DFT results

Crystal & Space group & Functional & Softest optical mode frequency at q = 0 (negative if unstable) [1/cm] \\
\hline
tetragonal GeGaSbTe4 & No. 119 & PET-OMat-S (machine-learned potential) & -101.2 \\